Simulation summary

CeCu3Gd11O24Sr(1 0 1) surface (P1) by r2SCAN meta-GGA (remark: may be polar) => γ_surf 1.1 J m⁻²
CTi3(0001) surface (P-3m1) by DFT (PBEsol) => workfunction 4.7 eV
MgTiTeO6 (P42nm) by PBE0 => volume per atom 11 Å³/atom
N7Ti6(0001) surface (P-3m1) by r2SCAN+rVV10 => γ_surf 0.4 J m⁻²